First-principles data

[r2SCAN] Ag₂Hf₂NbPO₁₀ (C2, #5) (remark: doubtful: the cell and its end members may not have kept one structure): mixing energy relative to AgHfPO₅ and AgHfNbO₅ in the C2/c structure = 10.74 meV/atom